Computed values

Formula & System & Theory & Remark & net number of Hf atoms deposited per unit area per cycle at 100 °C [atoms/nm²] & net number of N atoms deposited per unit area per cycle at 100 °C [atoms/nm²] & net number of Hf atoms deposited per unit area per cycle at 200 °C [atoms/nm²] & net number of N atoms deposited per unit area per cycle at 200 °C [atoms/nm²] \\
\hline
thermal ALD of HfN on Hf/N-terminated HfN(100) from Hf(N(CH3)2)3Cp, then (CH3)2NNH2 & doses: 10 Pa for 2 s then 100 Pa for 10 s, with 5 s purges & a mean-field microkinetic model on optB88-vdW//rev-vdW-DF2 (worse than guessing on published processes) & this model missed its lab check; the model lacks some of a nitride's states, so a lack of growth may be false; growth from the precursor alone may be false; the model has no sink for the precursor's carbon, so any that stays limits growth; saturation is unsure, as dense layers rebuild the surface; no growth of HfN; that may be false, as this functional puts deposition too far uphill & 0.00 & 0.00 & 0.00 & 0.00 \\